First-principles data

## ZrPd2Al5 (I4/mmm)
r2SCAN meta-GGA results
energy of formation: -0.73 eV/atom

## MnH2P4O12 (P2_1/c)
r2SCAN+U results
energy of formation: -2.19 eV/atom

## Ra3PI2 (C2/m)
r2SCAN+rVV10 results
energy of formation: -1.54 eV/atom

## Rb5EuMo4O16 (P2/m)
r2SCAN meta-GGA results
energy of formation: -2.37 eV/atom

## Na3CePa2Te6 (C2/m)
r2SCAN+rVV10 results
energy of formation: -1.21 eV/atom

## Mg3In12Sn (P4/mmm)
r2SCAN meta-GGA results
energy of formation: -0.03 eV/atom

## silver hexafluorophosphate (AgPF6) (R-3)
r2SCAN meta-GGA results
energy of formation: -2.45 eV/atom

## Cs2Pb2UTe6 (C2/m)
r2SCAN+rVV10 results
energy of formation: -0.78 eV/atom

## Sr2PtAg (P21/m)
r2SCAN meta-GGA results
energy of formation: -0.62 eV/atom

## Rb2TaPd3S6 (Fmmm)
r2SCAN meta-GGA results
energy of formation: -0.98 eV/atom

## Th2OsI2 (R-3m)
r2SCAN+rVV10 results
energy of formation: -1.02 eV/atom

## Sc9Se2 (Cmc21)
r2SCAN meta-GGA results
energy of formation: -0.62 eV/atom

## CuMnGaS4 (P4_122)
r2SCAN meta-GGA results
energy of formation: -0.71 eV/atom

## NaLiFeI5 (C2/c)
r2SCAN+U+rVV10 results
energy of formation: -0.78 eV/atom

## PbGe2Br6 (C2/m)
r2SCAN+rVV10 results
energy of formation: -0.69 eV/atom

## Sc2IrGa (Fm-3m)
r2SCAN meta-GGA results
energy of formation: -0.86 eV/atom